| Compound | Space group | Case | Functional | Result |
|---|---|---|---|---|
| Li2BaTa2O7 | I4/mmm, tetragonal | ε = +1.5% along [110], all other strain components zero | PET-OMat-S (machine-learned potential) | E_strain 2.587 meV per atom; σ_uniaxial (tensile > 0) 4.358 GPa |
| h-boron nitride | - | +2.4% equibiaxial strain in (0001), other strain components zero | r²SCAN+rVV10 | E_strain 33.37 meV per atom; mean in-plane stress (negative in compression) 24.24 GPa |
| HfSnSSe3 | - | 2D slab, biaxially strained in plane by -1.5% | DFT (PBEsol) | E_strain 4.925 meV per atom; avg. in-plane σ_2D (tension > 0) -1.303 N/m |
| K5AgS3 | P-62m | +1.5% biaxial strain in the (0001) plane | MACE-MPA-0 (machine-learned potential) | E_strain 2.588 meV per atom; mean in-plane stress (negative in compression) 0.791 GPa |
| Ga4AlP2As3 | R3m, rhombohedral | -1.5% isotropic strain within the (0001) plane | PBE+D4 | E_strain 5.292 meV per atom; mean in-plane stress (negative in compression) -2.743 GPa |
| Ga3P2As | P3m1, trigonal | ε = +2.25% along [0001], all other strain components zero | GFN1-xTB (tight binding) | E_strain 4.382 meV per atom; σ_uniaxial (tensile > 0) 2.670 GPa |
| α-Ga4GeO8 | - | +1% isotropic strain within the (010) plane | GFN1-xTB (tight binding) | E_strain 1.213 meV per atom; mean in-plane stress (negative in compression) 1.709 GPa |
| InAlO3 | R32, rhombohedral | uniaxial [0001] strain of +0.75% | optB88-vdW | E_strain 0.460 meV per atom; σ_uniaxial (tensile > 0) 1.747 GPa |
| HfGeSi2O8 | Pmmm, orthorhombic | uniaxial [100] strain of +1.2% | PET-OMAD-S (machine-learned potential) | E_strain 1.575 meV per atom; σ_uniaxial (tensile > 0) 4.514 GPa |
| Ge2BiSbTe5 | Cm, monoclinic | -0.75% isotropic strain within the (001) plane | r2SCAN meta-GGA | E_strain 1.083 meV per atom; mean in-plane stress (negative in compression) -0.669 GPa |
| InGaPAs | R3m, rhombohedral | -0.75% isotropic strain within the (0001) plane | MACE-MPA-0 (machine-learned potential) | E_strain 1.218 meV per atom; mean in-plane stress (negative in compression) -1.045 GPa |
| WIrO4 | Cmmm, orthorhombic | uniaxial [010] strain of -2.4% | PET-OMat-S (machine-learned potential) | E_strain 8.512 meV per atom; σ_uniaxial (tensile > 0) -9.926 GPa |
| CdMg3Sn2O8 | Imm2, orthorhombic | [010], [100] shear strain component = +2.25% | PET-OMat-S (machine-learned potential) | E_strain 0.771 meV per atom; shear component of the stress tensor 0.852 GPa |
| cubic barium titanate | - | -1% isotropic strain within the (001) plane | DFT (PBE) | E_strain 2.769 meV per atom; mean in-plane stress (negative in compression) -3.240 GPa |
| CoAgAl | I4mm | +1.6% uniaxial strain along [001] | PET-OMAD-S (machine-learned potential) | E_strain 0.725 meV per atom; σ_uniaxial (tensile > 0) 1.077 GPa |
| ZrTiSi4 | C2/m, monoclinic | -1.6% isotropic strain within the (100) plane | PET-MAD-S 1.6 (machine-learned potential) | E_strain 7.579 meV per atom; mean in-plane stress (negative in compression) -5.014 GPa |